Calculated properties

At the PET-OMAD-S (machine-learned potential) level, LaIrPdGa2 (space group P4/nmm) (remark: doubtful: it relaxed to a cell whose proportions differ from the given one's by over 8%) shows a C44 of 27.97 GPa, an isotropic Poisson ratio (VRH) of 0.462, a polycrystalline longitudinal sound velocity of 3.540 km s⁻¹, a transverse elastic wave velocity in the polycrystal of 0.941 km s⁻¹ and a Debye temperature derived from elastic moduli of 120.2 K.

According to DFT (PBEsol), a BaSr2Pd2(110) slab (space group Cmc2_1) (t_film = 13.2 Å) has a specific surface energy of 0.67 J/m2.